[PBEsol] RhNiAs (P4/nmm), (100) surface, 8.9 Å film: mean distance to the nearest neighbour = 2.351 Å, distance between the film's outermost nuclei = 7.196 Å, shortest distance between two atoms = 2.320 Å
[PBEsol] RuCuAl4(100) slab (I422), 8.9 Å film: mean distance to the nearest neighbour = 2.502 Å, distance between the film's outermost nuclei = 7.365 Å, shortest distance between two atoms = 2.478 Å
[PBEsol] PdNi (R-3m), (10-10) surface, 5.4 Å film: mean distance to the nearest neighbour = 2.478 Å, distance between the film's outermost nuclei = 4.601 Å, shortest distance between two atoms = 2.390 Å
[PBE+D3(BJ)] MoReSe4 (Cm), sheet, 1 layer: mean distance to the nearest neighbour = 2.516 Å, height between the outermost atoms = 3.609 Å, lattice constant a = 3.201 Å, lattice constant b = 5.708 Å
[PBE] TaNb3 (Fm-3m), (110) surface, 9.4 Å film: mean distance to the nearest neighbour = 2.774 Å, distance between the film's outermost nuclei = 6.846 Å, shortest distance between two atoms = 2.763 Å
[PBE] chalcostibite CuSbS2 (Pnma), (010) surface, 9.6 Å film: mean distance to the nearest neighbour = 2.311 Å, distance between the film's outermost nuclei = 7.772 Å, shortest distance between two atoms = 2.236 Å
[PBEsol] TaZrCN (P4/mmm), (110) surface, 6.7 Å film: mean distance to the nearest neighbour = 2.181 Å, distance between the film's outermost nuclei = 4.665 Å, shortest distance between two atoms = 2.069 Å
[PBEsol] In3PAs2(110) slab (C222_1), 17.1 Å film: mean distance to the nearest neighbour = 2.586 Å, distance between the film's outermost nuclei = 15.89 Å, shortest distance between two atoms = 2.528 Å
[PBEsol] NaBeAs (P63/mmc), (11-20) surface, 7.6 Å film: mean distance to the nearest neighbour = 2.360 Å, distance between the film's outermost nuclei = 6.076 Å, shortest distance between two atoms = 2.056 Å
[PBEsol] TaGe2Sb(11-20) slab (R3m), 5.5 Å film: mean distance to the nearest neighbour = 2.639 Å, distance between the film's outermost nuclei = 4.469 Å, shortest distance between two atoms = 2.531 Å
[PBEsol] TiW4(100) slab (C2/m), 12.8 Å film: mean distance to the nearest neighbour = 2.616 Å, distance between the film's outermost nuclei = 11.17 Å, shortest distance between two atoms = 2.509 Å
[LDA] Nb2AsP(100) slab (Imm2), 5.0 Å film: mean distance to the nearest neighbour = 2.454 Å, distance between the film's outermost nuclei = 3.573 Å, shortest distance between two atoms = 2.344 Å
[PBEsol] o-hafnium(IV) oxide(100) slab (Pca2_1), 7.8 Å film: mean distance to the nearest neighbour = 1.992 Å, distance between the film's outermost nuclei = 7.300 Å, shortest distance between two atoms = 1.961 Å
[PBEsol] La2CCl (R-3m), (11-20) surface, 7.6 Å film: mean distance to the nearest neighbour = 2.549 Å, distance between the film's outermost nuclei = 5.692 Å, shortest distance between two atoms = 2.389 Å
[PBE] Ti2CrN3 (Immm), (010) surface, 8.4 Å film: mean distance to the nearest neighbour = 2.043 Å, distance between the film's outermost nuclei = 6.527 Å, shortest distance between two atoms = 1.966 Å
[PBE] PdAl, (001) film, about 7 Å thick, with Hf for the outermost Al: mean distance to the nearest neighbour = 2.573 Å, height between the outermost atoms = 6.126 Å, distance from a replaced site to the nearest atom of the rest of the film = 2.654 Å